{"compound": "bare TiN(100) slab", "system": "reaction RuCpEt(CO)2 → Ru(C5H5)(CO)2* + Et* (RuCpEt(CO)2 = dicarbonyl(cyclopentadienyl)(ethyl)ruthenium) at a full inhibitor layer of acetylacetone (enol) (bound by Hacac → C5H7O2* + ½ H2; 3.4 per nm²), less one molecule per cell,, 1.78 nm² surface unit cell", "method": "r²SCAN+rVV10", "remark": "its electronic state is in doubt", "Bader charge of the reacting Ru atom at the transition state [e]": 0.76, "Bader charge of the reacting C atom at the transition state [e]": -0.33}
{"compound": "native cobalt oxide, modelled as wurtzite CoO(0001) with 5.7 bridging OH/nm²", "system": "reaction O-H* + MoO2Cl2 → O-MoO2Cl* + HCl at a full inhibitor layer of butanethiol (bound by BuSH + OH* → C4H9S* + H2O; 5.7 per nm²), less one molecule per cell,, A = 1.40 nm², P = 10 Pa", "method": "transition-state theory on HSE06-D3(BJ)//r²SCAN+rVV10", "remark": "not checked against measurements; from a constrained structure, not a true saddle; its electronic state is in doubt; the top may be a constrained point on the way into the layer; with estimated vibrations", "log10 of the net rate per site in s⁻¹, ignoring competing reactions (250 °C)": -0.9, "log10 of the net rate per site in s⁻¹, ignoring competing reactions (400 °C)": -0.8, "log10 of the net rate per site in s⁻¹, ignoring competing reactions (550 °C)": -0.7}
{"compound": "non-crystalline Al₂O₃ with 7.2 surface OH groups per square nanometer", "system": "reaction [C6H6N]* + ZnEt2 → Et* + [C6H6N]ZnEt (ZnEt2 = diethylzinc) at a full inhibitor layer of aniline (bound by aniline + OH* → C6H6N* + H2O; 4.5 per nm²), 1.11 nm² surface unit cell", "method": "ωB97M-V//r²SCAN+rVV10", "remark": "not checked against measurements; one patch of a glass that a learned potential made; the slab has a lower form", "reaction energy (from the separated reactants to the adsorbed products) [eV]": 1.62, "reaction energy (from the separated reactants to the separated products) [eV]": 0.71}
{"compound": "amorphous Ta2O5 with 4.7 OH per nm², carrying the product of O-H* + RuCp2 → O-Ru(C5H5)* + CpH", "system": "H2 adsorbed, 1.27 nm² cell", "method": "transition-state theory on HSE06-D3(BJ)//r²SCAN+rVV10", "remark": "not checked against measurements; a bond of the adsorbed molecule is much longer than in the gas; one patch of a glass that a learned potential made; the reference surface relaxed to a lower form; the slab has a lower form", "Arrhenius activation energy of molecular desorption (250 °C) [eV]": 0.43, "log10 of the rate constant of molecular desorption in s⁻¹ (150 °C)": 10.4, "log10 of the rate constant of molecular desorption in s⁻¹ (250 °C)": 11.3, "log10 of the rate constant of molecular desorption in s⁻¹ (350 °C)": 12.0, "log10 of the rate constant of molecular desorption in s⁻¹ (450 °C)": 12.5}
{"compound": "O-precovered W(110) (θ = 0.5 ML, threefold hollows, 2×1 structure)", "system": "reaction Hf(NMe2)4 → C8H23HfN4* + H* (by C-H scission, on the surface's metal atoms; Hf(NMe2)4 = tetrakis(dimethylamido)hafnium) at a full inhibitor layer of aniline (bound by aniline → C6H6N* + ½ H2; 3.5 per nm²), less one molecule per cell,, A = 1.70 nm², P = 10 Pa", "method": "transition-state theory on optB88-vdW//r²SCAN+rVV10", "remark": "not checked against measurements; a product has no bond to the surface, and might desorb; with estimated vibrations", "log10 of the reverse rate constant in s⁻¹ (250 °C)": 11.3}
{"compound": "bare platinum(111)", "system": "reaction Ru(tmm)(CO)3 → Ru(tmm)(CO)2* + CO* (Ru(tmm)(CO)3 = tricarbonyl(trimethylenemethane)ruthenium) at a full inhibitor layer of 3-hexyne (bound by hexyne → C6H9* + ½ H2; 3.0 per nm²), A = 1.67 nm², P = 10 Pa", "method": "transition-state theory on r²SCAN+rVV10", "remark": "not checked against measurements; a higher saddle may lie on the way; a surface atom is drawn up, over an unknown barrier; an unconfirmed saddle; the inhibitors move aside, over an unknown barrier; with estimated vibrations", "Arrhenius activation energy of the reaction from the adsorbed state (250 °C) [eV]": 2.69, "log10 of the prefactor of the reaction from the adsorbed state in s⁻¹ (250 °C)": 11.8, "log10 of the rate constant of the reaction from the adsorbed state in s⁻¹ (250 °C)": -14.2, "log10 of the reverse rate constant in s⁻¹ (250 °C)": 1.7, "log10 of the forward rate per site in s⁻¹, ignoring the reverse reaction (250 °C)": -22.4}
{"compound": "amorphous HfO2 with 6.7 OH per nm²", "system": "reaction O-[C3H9Si]* + ZrCl4 → O-ZrCl3* + [C3H9Si]Cl at a full inhibitor layer of (dimethylamino)trimethylsilane (bound by SiMe3(NMe2) + H* → SiC3H9* + C2H7N; 2.5 per nm²), less one molecule per cell,, 1.19 nm² cell", "method": "r²SCAN+rVV10", "remark": "not checked against measurements; one patch of a glass that a learned potential made", "transition-state energy (relative to the separated reactants) [eV]": 0.03, "activation barrier (from the adsorbed state) [eV]": 2.27, "reaction energy (from the separated reactants to the adsorbed products) [eV]": -1.02, "reaction energy (from the separated reactants to the separated products) [eV]": -0.53}
{"compound": "bare Si-Co-Si-terminated CoSi₂(111) surface", "system": "reaction Ru(tmm)(CO)3 → Ru(tmm)(CO)2* + CO* (Ru(tmm)(CO)3 = tricarbonyl(trimethylenemethane)ruthenium) at a full inhibitor layer of aniline (bound by aniline → C6H6N* + H*; 3.6 per nm²), A = 1.10 nm², P = 10 Pa", "method": "transition-state theory on rev-vdW-DF2//r²SCAN+rVV10", "remark": "not checked against measurements; a structure isn't fully relaxed; an upper limit; from a constrained structure, not a true saddle; the final products' energy is unknown; the true top may be higher; with estimated vibrations", "log10 of the net rate per site in s⁻¹, ignoring competing reactions (150 °C)": -24.6, "log10 of the net rate per site in s⁻¹, ignoring competing reactions (250 °C)": -20.5, "log10 of the net rate per site in s⁻¹, ignoring competing reactions (350 °C)": -17.7}
{"compound": "O-precovered Mo(110) (θ = 0.5 ML, threefold hollows, 2×1 structure)", "system": "reaction Ru(EtCp)2 → C14H17Ru* + H* (by C-H scission, on the surface's metal atoms; Ru(EtCp)2 = bis(ethylcyclopentadienyl)ruthenium), A = 1.12 nm², P = 10 Pa", "method": "transition-state theory on rev-vdW-DF2//r²SCAN+rVV10", "remark": "this method missed its lab check on sticking probabilities; assumes that the H is carried off", "log10 of the net rate per site in s⁻¹, ignoring competing reactions (150 °C)": 2.6, "log10 of the net rate per site in s⁻¹, ignoring competing reactions (250 °C)": 1.9, "log10 of the net rate per site in s⁻¹, ignoring competing reactions (350 °C)": 1.5, "log10 of the net rate per site in s⁻¹, ignoring competing reactions (450 °C)": 1.2}
{"compound": "amorphous WO3 with 4.1 OH per nm² (a model of tungsten's native oxide), carrying the product of MoF6 → MoF5* + F*", "system": "reaction MoF5* + H2 → MoHF4* + HF, 1.46 nm² surface unit cell", "method": "HSE06-D3(BJ)//r²SCAN+rVV10", "remark": "not checked against measurements; one patch of a glass that a learned potential made; the precursor's own reaction is doubtful", "reaction energy (from the separated reactants to the separated products) [eV]": 0.61, "reaction energy (from the separated reactants to the separated products, with the surface annealed) [eV]": 0.53}
{"compound": "bare Ru(0001)", "system": "reaction [C11H26NSi]* + Hf(NMe2)4 → NMe2* + [C11H26NSi]Hf(NMe2)3* (Hf(NMe2)4 = tetrakis(dimethylamido)hafnium) at a full inhibitor layer of (dimethylamino)dimethyl(octyl)silane (bound by SiMe2(nOct)(NMe2) → SiC12H28N* + ½ H2; 1.9 per nm²), less one molecule per cell,, 1.57 nm² cell, gas at 10 Pa", "method": "transition-state theory on optB88-vdW//r²SCAN+rVV10", "remark": "not checked against measurements; from a constrained structure, not a true saddle; the final products' energy is unknown; the reference layer relaxed to a lower form; with estimated vibrations", "log10 of the net rate per site in s⁻¹, ignoring competing reactions (150 °C)": -23.4, "log10 of the net rate per site in s⁻¹, ignoring competing reactions (250 °C)": -20.2, "log10 of the net rate per site in s⁻¹, ignoring competing reactions (350 °C)": -18.0}
{"compound": "non-crystalline SiO₂ with 4.1 surface OH groups per square nanometer", "system": "dicarbonyl(methylcyclopentadienyl)(nitrosyl)molybdenum adsorbed on a full inhibitor layer of acetic acid (bound by AcOH + OH* → C2H3O2* + H2O; 3.4 per nm²), less one molecule per cell,, 1.45 nm² surface unit cell", "method": "optB88-vdW//r²SCAN+rVV10", "remark": "not checked against measurements; one patch of a glass that a learned potential made; the slab has a lower form", "molecular adsorption energy (negative if bound) [eV]": -0.95}
{"compound": "bare iridium(111)", "system": "MoO2Cl2 adsorbed on a full inhibitor layer of (dimethylamino)trimethylsilane (bound by SiMe3(NMe2) → SiC5H14N* + ½ H2; 1.9 per nm²), A = 1.59 nm², P = 10 Pa", "method": "transition-state theory on rev-vdW-DF2//r²SCAN+rVV10", "remark": "not checked against measurements; with estimated vibrations", "log10 of the equilibrium fractional coverage by the intact molecule, ignoring reactions (400 °C)": -9.9}
{"compound": "bare Cu(111)", "system": "reaction Ru(tmm)(CO)3 → Ru(CO)3* + tmm* (Ru(tmm)(CO)3 = tricarbonyl(trimethylenemethane)ruthenium) at a full inhibitor layer of butanoic acid (bound by nPrCOOH → C4H7O2* + ½ H2; 6.1 per nm²), less one molecule per cell,, 1.48 nm² cell, gas at 10 Pa", "method": "transition-state theory on r²SCAN+rVV10", "remark": "not checked against measurements; an unconfirmed saddle; the inhibitors move aside, over an unknown barrier; the product can fall back, so it assumes a further step that takes 1 s; with estimated vibrations", "log10 of the net rate per site in s⁻¹, ignoring competing reactions (150 °C)": -23.1, "log10 of the net rate per site in s⁻¹, ignoring competing reactions (250 °C)": -21.2, "log10 of the net rate per site in s⁻¹, ignoring competing reactions (350 °C)": -19.9}
{"compound": "a-Si₃N₄ with 4.3 NH₂/nm² and 4.3 NH/nm²", "system": "reaction N-H* + CCTBA → N-Co2(CO)6(C6H10·H)* (with further changes of bonds; CCTBA = dicobalt hexacarbonyl tert-butylacetylene), A = 1.16 nm², P = 10 Pa", "method": "transition-state theory on HSE06-D3(BJ)//r²SCAN+rVV10", "remark": "r2SCAN+rVV10 missed its lab check on sticking probabilities; a higher saddle may lie on the way; a lower path may exist; a lower, reacted state exists; its edge-sharing tetrahedra may be unusually reactive; one patch of a glass that a learned potential made; the slab has a lower form; with estimated vibrations", "log10 of the rate constant of the reaction from the adsorbed state in s⁻¹ (250 °C)": -6.2}
{"compound": "H-terminated Si₀.₅Ge₀.₅(100)-(2×1) (one H per dimer atom)", "system": "reaction Ge-H* + MoCl5 → Ge-MoCl4* + HCl, 1.22 nm² surface unit cell", "method": "r²SCAN+rVV10", "remark": "one random arrangement of the alloy", "H-Cl distance at the transition state (a bond that the reaction forms) [Å]": 1.64, "Mo-Ge distance at the transition state (a bond that the reaction forms) [Å]": 2.91, "Ge-H distance at the transition state (a bond that the reaction breaks) [Å]": 1.84, "Mo-Cl distance at the transition state (a bond that the reaction breaks) [Å]": 2.60, "lower bound on the transition state's imaginary frequency [cm-1]": 233, "zero-point correction to the transition-state energy (relative to the separated reactants) [eV]": -0.06}
{"compound": "Cu₂O(100) with 5.6 bridging OH/nm² (model of native copper oxide)", "system": "reaction butanal → butanal* (bound by its C and its O, with one of the surface's OH pulled off it and onto the C), A = 1.43 nm², P = 10 Pa", "method": "transition-state theory on HSE06-D3(BJ)//r²SCAN+rVV10", "remark": "r2SCAN+rVV10 missed its lab check on sticking probabilities", "Arrhenius activation energy of the reaction from the adsorbed state (250 °C) [eV]": 1.04, "log10 of the rate constant of the reaction from the adsorbed state in s⁻¹ (250 °C)": 1.7, "log10 of the reverse rate constant in s⁻¹ (250 °C)": 2.1, "log10 of the forward rate per site in s⁻¹, ignoring the reverse reaction (250 °C)": -4.5}
{"compound": "bare cobalt(0001)", "system": "reaction [C4H9S]* + MoCl5 → Cl* + [C4H9S]MoCl4 at a full inhibitor layer of butanethiol (bound by BuSH → C4H9S* + ½ H2; 6.1 per nm²), A = 1.47 nm², P = 10 Pa", "method": "transition-state theory on rev-vdW-DF2//r²SCAN+rVV10", "remark": "not checked against measurements; a higher saddle may lie on the way; an inhibitor lifts off the surface, over an unknown barrier; from a constrained structure, not a true saddle; includes a rearrangement of the surface; the top may be a constrained point on the way into the layer; with estimated vibrations", "log10 of the reverse rate constant in s⁻¹ (400 °C)": -2.4, "log10 of the reaction probability per collision (400 °C)": -20.4}
{"compound": "4H-SiC(0001), with one H on each top Si atom", "system": "reaction Si-H* + MoCl5 → Si-Cl* + MoHCl4, 0.98 nm² cell", "method": "rev-vdW-DF2//r²SCAN+rVV10", "remark": "r2SCAN+rVV10 missed its lab check on barriers; on the hexagonally stacked one of this polytype's two terraces", "activation barrier (from the adsorbed state) [eV]": 1.41, "transition-state energy (relative to the separated reactants) [eV]": 1.06}
{"compound": "amorphous MoO3 with 4.1 OH per nm² (a model of molybdenum's native oxide)", "system": "H2O adsorbed on a full inhibitor layer of bis(dimethylamino)dimethylsilane (bound by SiMe2(NMe2)2 + H* → SiC4H12N* + C2H7N; 2.0 per nm²), 1.46 nm² cell", "method": "transition-state theory on r²SCAN+rVV10", "remark": "this method missed its lab check on layers' densities and losses; one patch of a glass that a learned potential made", "Arrhenius activation energy of molecular desorption (250 °C) [eV]": 0.78, "log10 of the prefactor of molecular desorption in s⁻¹ (250 °C)": 16.5, "log10 of the rate constant of molecular desorption in s⁻¹ (150 °C)": 7.2, "log10 of the rate constant of molecular desorption in s⁻¹ (250 °C)": 9.0, "log10 of the rate constant of molecular desorption in s⁻¹ (350 °C)": 10.2, "log10 of the rate constant of molecular desorption in s⁻¹ (450 °C)": 11.0}
{"compound": "clean Cu(110) surface versus an a-HfO₂ surface with 6.7 OH groups per nm²", "system": "initial uptake of MoO2Cl2 with no inhibitor, precursor gas at 10 Pa", "method": "transition-state theory on rev-vdW-DF2//r²SCAN+rVV10 (no better than guessing on published processes)", "remark": "this method missed its lab check on sticking probabilities; first steps on ideal surfaces, not a film's selectivity; one patch of a glass that a learned potential made; this approach missed its lab check on selectivity; uptake on Cu(110) may be too high", "log10 of the uptake rate on Cu(110) over that on HfO2 (250 °C)": 0.0}
{"compound": "bare Mo(110) versus hydroxylated hexagonal La2O3(0001), with 10.0 OH per nm²", "system": "initial uptake of MoO2Cl2 with no inhibitor, precursor gas at 10 Pa", "method": "transition-state theory on rev-vdW-DF2//r²SCAN+rVV10 (no better than guessing on published processes)", "remark": "this method missed its lab check on sticking probabilities; first steps on ideal surfaces, not a film's selectivity; the limits are for a further step that takes 1 s or no time; the slab has a lower form; this approach missed its lab check on selectivity; uptake on La2O3 may be too high; uptake on Mo(110) may be too high", "lower limit of log10 of the uptake rate on Mo(110) over that on La2O3 (550 °C)": 0.0, "upper limit of log10 of the uptake rate on Mo(110) over that on La2O3 (550 °C)": 2.6}